Calculated properties

formula & symmetry & system & theory & remark & result \\
\hline
oxygen vacancy in amorphous In–Ga–Sn–O (In:Ga:Sn = 4:1:1) & - & mean over sites & HSE06 (relaxed in HSE06) + transition-state theory with r2SCAN prefactors & a learned potential made the glass; not checked against measurements; leaves out hops that are too fast for the theory, which lowers the mean & order of magnitude (log10) of the per-second rate of the vacancy's lowest-barrier move at 100 °C, charge state +2 3.3; order of magnitude (log10) of the per-second rate of the vacancy's lowest-barrier move at 250 °C, charge state +2 6.1; order of magnitude (log10) of the per-second rate of the vacancy's lowest-barrier move at 400 °C, charge state +2 7.6 \\
Ru & P63/mmc & in shear on (10-11) along [-12-10], other stresses relaxed & GGA-PBEsol & not checked against measurements; in r2SCAN an instability sets in before the peak & engineering shear strain γm corresponding to the stress maximum 18.8 % \\
bare TiN(100) & - & Br atom (in Br3Si; bonded to Si, and to Ti of the surface; one of 2 alike) of reacted SiBr4 (split into Br3Si (on Ti) and Br (on Ti)), coverage 0.86 per nm² & RPBE ΔSCF on r2SCAN+rVV10 geometries & not checked against measurements; other products may be lower & Br 3d5/2 BE shift (after adding the work function of the surface without adsorbates, reference: Br attached to Si in SiBr4 vapor) -3.95 eV \\
Si-I & - & pair made of a nitrogen interstitial defect and a sulfur substitutional (N_i–S_Si), charge 0, spin 1/2, about Cs symmetry, nucleus: S with 3 Si at 2.30 to 2.34 Å, part of the defect, 2.34 Å from the atom with the most spin & PBEsol on HSE06 geometries & the cell is far too small for this state; the isotropic part lacks core polarization & isotropic hyperfine parameter a for ³³S 108 MHz; ³³S axial hyperfine coupling constant b (where A∥ = a + 2b) 1.62 MHz \\
F on O's site in amorphous In-Zn oxide (In:Zn = 1:1) & - & - & HSE06 (relaxed in HSE06) & a learned potential made the glass; not checked against measurements; a lower hop is often missed; one hop doesn't show how mobile it is; the sites that gave a value needn't be typical & SD of the lowest hop barrier over sites, F hopping at charge +1 0.67 eV \\
Mo(110) surface with a 1/2 ML (2×1) oxygen overlayer in threefold sites & - & C atom (in C3H8N; bonded to 3 H and C) of reacted Hf(NEtMe)4 (split into C9H24HfN3 (on Mo and O) and C3H8N (on Mo)), coverage 0.55 per nm² & RPBE ΔSCF on r2SCAN+rVV10 geometries & its lab check passed, but had no case like this; other products may be lower & binding energy of the C 1s photoemission line (zero at the Fermi level, calibrated using one measured line) 284.77 eV \\
amorphous In-Ga-Zn oxide (In:Ga:Zn = 3:1:1) & - & O atom (bonded to 2 In and 1 Ga; 3.96 Å from the defect) at an O vacancy with one H 2.9 Å away (charge -1; as H on metal; the missing O was bonded to 2 In, 1 Ga and 1 Zn; the metals nearest to the vacant site are In at 1.4 Å, Ga at 1.7 Å, In at 2.5 Å, Zn at 2.5 Å and In at 3.6 Å) & r2SCAN meta-GGA & not checked against measurements; a learned potential made the glass; metals trap two of the electrons, and in HSE06 such forms are almost never as stable as charge +1; without the cell's charged background, about 0.2 eV higher per unit of positive charge; with the core hole its sign may differ & initial-state O 1s binding energy relative to the average for oxygen in the defect-free film 0.21 eV; O 1s binding energy shift without final-state effects, relative to the same atom in the absence of the defect 0.05 eV \\
amorphous multicomponent oxide with In, Ga and Zn cations in a mole ratio of 1:4:1 & - & Zn atom (neighbours O at 1.92, 1.98 and 2.03 Å; nearest metal Ga at 2.62 Å; 2.28 Å from the defect) at an O vacancy holding one H (charge 0; as H on metal; the missing O was bonded to 1 In, 1 Ga and 1 Zn; nearest metals Zn at 2.3 Å, Ga at 2.4 Å, In at 2.6 Å, Ga at 2.9 Å and Zn at 3.1 Å) & HSE06 on r2SCAN geometries & a learned potential made the glass; this form is never the stable one in HSE06 & s-like net spin within the atom's PAW radius 0.048 electrons; p-projected spin density integrated over the atomic PAW sphere 0.049 electrons; d-orbital spin population in the atom's PAW sphere 0.011 electrons \\
diamond (C) & - & rhenium substitutional (Re_C), charge 0, spin 1/2, about D2d symmetry, nucleus: C with 4 C at 1.53 to 1.55 Å, 4.39 Å from the atom with the most spin, mean of 4 alike & r2SCAN on HSE06 geometries & in a test radical the isotropic part was over 25% off the all-electron value & ¹³C Fermi contact term a 1.59 MHz; anisotropic ¹³C HFC A_aniso (A∥ = A_iso + 2A_aniso) 0.24 MHz \\
tetragonal TiTaN2 & I41/amd & nitrogen-site manganese (Mn_N), an ordered alloy & r2SCAN meta-GGA & - & Mn Bader charge -0.28 e; μ(Mn) 0 μB; defect relaxation volume 10.7 Å3; nearest Mn–N separation 2.07 Å; nearest Mn–Ti separation 2.12 Å; nearest Mn–Ta separation 2.26 Å \\
α-quartz GeO2 & P3121 & germanium-site phosphorus (P_Ge), net spin 1 μB at charge 0 and 0 μB at charge -1 & HSE06 + one-dimensional multiphonon theory & one charge is never the lowest (negative U); near or past the s-wave limit, so it only shows fast capture; such values missed their lab check badly, and real capture can be far faster & electron trapping cross-section at 300 K, direct multiphonon mechanism, trap charge 0 before capture 1.4e-13 cm²; electron trapping cross-section at 150 K, direct multiphonon mechanism, trap charge 0 before capture 2.1e-13 cm²; electron trapping cross-section at 450 K, direct multiphonon mechanism, trap charge 0 before capture 9.9e-14 cm²; electron trapping coefficient at 300 K via direct multiphonon emission, trap charge state 0 prior to capture 2.5e-06 cm³/s; apparent activation energy for thermally activated electron capture, from σn(T) near 300 K, capture at charge 0 -0.02 eV \\
a-HfO2/a-InGa3Zn2O8 stack & - & added F atom (bonded to 3 Hf at 2.20 to 2.31 Å; 2.1 Å into the amorphous HfO2 from the interface) at an O vacancy with added 2 F (charge 0; 1.4 Å into the amorphous HfO2 from the interface) in a stack & HSE06 ΔSCF & atoms' shifts narrowly missed their lab check; one small model of the interface; includes a wider rearrangement of the stack & core-level F 1s binding energy (on a scale that puts the mean O 1s line of the amorphous HfO2 at 531 eV, calibrated to one measured line of each element) 686.44 eV \\
clean m-HfO2(001) & - & Cl atom (bonded to Si; Cl-Si 2.03 Å; one of 2 alike) of intact adsorbed Si2Cl6, coverage 0.95 per nm² & r2SCAN ΔSCF on r2SCAN+rVV10 geometries & not checked against measurements; the surface is metastable, as it has a lower form; at best metastable, as a reacted form is lower & Cl 2p3/2 binding energy shift relative to Cl bonded to Si in gas-phase Si2Cl6 -1.55 eV; initial-state component of the Cl 2p3/2 binding energy shift with respect to Cl bound to Si in gaseous Si2Cl6 -0.47 eV; Cl 2p3/2 core-level shift minus its initial-state part, relative to Cl bonded to Si in gas-phase Si2Cl6 -1.08 eV \\
vitreous InGaZnO4 & - & reaction In-O + H2 → In-H + H-O of one molecule with one In-O bond, at one 2.2 Å bond picked for a low transition state, with the attacked In bonded to 5 O, and the leaving O to 2 Zn and 2 In at angles of 103°, 104° and 105° to the bond & PBE0-D3(BJ) on r2SCAN+rVV10 geometries & the same calculation in r2SCAN+rVV10 missed its lab check on reaction energies; a learned potential made the glass; other bonds change too; the search is unsure in glasses with a metal; reducing the cations instead may be far more favourable; includes a lasting rearrangement of the glass & reaction energy ΔE referenced to the isolated molecule and the bare glass, negative if favorable -0.14 eV \\
vertical heterostructure of MoS2, WS2 and MoS2 monolayers stacked AbA CaC AcA from the bottom up & - & sites lettered from the bottom, anions in capitals, strained to a common lattice & optB86b-vdW & not checked against measurements; this method probably binds layers somewhat too strongly & per-interface interlayer cohesive energy 25.15 meV/Å² \\
Ni2Al3 & P-3m1 & B trapped at a vacancy of Al, the lowest of the inequivalent Al sites, B next to 6 Ni and 6 Al, including the vacancy's formation, B taken from B2H6 with release of H2, removed Al referred to the pure element & r2SCAN+rVV10 on rescaled r2SCAN geometries & not checked against measurements & heat of solution without zero-point correction 2.10 eV; solution energy including r2SCAN zero-point energy 1.71 eV \\
a 5-atom Re cluster on bare β-Mo2N(001) & - & lowest flat-lying form & GGA-PBEsol & - & shortest Re-Re distance in the cluster 2.39 Å; minimum distance to surface N atoms 1.97 Å; cluster net charge from Bader analysis -0.68 e; Σm_Hirshfeld over the cluster atoms (spin only) 0.0 μB; E_adh (vs. isolated cluster at its as-adsorbed geometry, positive if bound) 18.30 eV \\
wurtzite AlN & P63mc & pair made of aluminum-site zinc and aluminum-site beryllium (Zn_Al–Be_Al), charge -1, spin 1/2, about Cs symmetry, nucleus: Al with 4 N at 1.87 to 1.90 Å, 1.9 Å from the atom with the most spin, mean of 2 alike & PBEsol on HSE06 geometries & the isotropic part lacks core polarization & ²⁷Al Fermi contact coupling A_iso -18.7 MHz; b(²⁷Al) = (A∥ − A_iso)/2 0.68 MHz \\
tetragonal MgZnSe2 & P-4m2 & zinc-site copper (Cu_Zn), an ordered alloy & r2SCAN+rVV10 with HSE06 band edges & such peaks were too low in GaN; this method missed its lab check on levels & luminescence band maximum for radiative capture of an electron by the defect with charge 0 1.61 eV \\
hydrogenated amorphous silicon carbon nitride (SiCN:H) with 21 at.% H (model composition Si46N32C26H28) & - & reaction Si-H + H2 → Si-H + H2 of one molecule with one Si-H bond, at one 1.46 Å bond picked for a low product, with the attacked Si bonded to 1 H, 2 N and 1 C, and the leaving H to 1 Si & r2SCAN+rVV10 & this method missed its lab check on reaction energies; the glass is a bond-switching model; this glass's gap and easiest reactions may be those of defects; an exchange, so it measures only a rearrangement of the glass & ΔEr (free gas + empty glass → reacted glass + free gaseous byproduct, < 0 if favorable) 0.00 eV \\
O vacancy near the amorphous La2O3/amorphous HfO2 interface & - & 3.5 Å into the amorphous La2O3 from interface 1, at a site bonded to 4 La & HSE06 hybrid DFT & one site in one model & integrated spin density in charge state -2 0.00 μB; nearest La–La spacing across the vacancy for q = -2 3.67 Å; largest atomic Hirshfeld spin population, on La, charge state -2 0.17 μB \\
single Os atom adsorbed on Ir(111) & - & - & transition-state theory on r2SCAN+rVV10 & this method missed its lab check on barriers; functionals disagree on its spin & site-to-site jump frequency per path along the easiest direction at 25 °C 460000 s⁻¹; site-to-site jump frequency per path along the easiest direction at 100 °C 1e+07 s⁻¹; site-to-site jump frequency per path along the easiest direction at 250 °C 3.4e+08 s⁻¹; site-to-site jump frequency per path along the easiest direction at 400 °C 2.4e+09 s⁻¹ \\
alpha-quartz SiO2 & P3221 & C on Si's site next to C on Si's site, in its lowest form at each charge & r2SCAN meta-GGA & the supercell may bias an open shell's anisotropy; not checked against measurements & strain derivative of the defect formation energy, dE_f/dε, for biaxial tension in the (001) plane, q = +1, EF at the VBM 122 meV/%; strain sensitivity of the defect formation energy under [100] uniaxial tensile stress, signed minimum over orientations (q = +1, Fermi level at VBM) 16 meV/%; maximum strain derivative of the defect formation energy over orientations, uniaxial tension along [100], charge state +1, Fermi level at the VBM 83 meV/% \\
HfZrO4 & Pc & pair made of hafnium-site magnesium and oxygen-site fluorine (Mg_Hf–F_O), polar orthorhombic phase, Hf and Zr in alternate (001) planes, charge 0, spin 1/2, on the O site with 1 Hf and 2 Zr at a mean 2.11 Å, about C1 symmetry, nucleus: O with 1 Mg at 2.10 Å, 1 Hf at 2.26 Å and 1 Zr at 2.27 Å, with the most spin & DD-PBE0 on HSE06 geometries & this charge is never the stable one & ¹⁷O Fermi contact term -42.7 MHz; electron–nuclear dipolar coupling constant T for ¹⁷O (A∥ = A_iso + 2T) -123 MHz; ¹⁷O NQCC -14.1 MHz; spin density integrated over the atom's Voronoi cell 0.825 electrons \\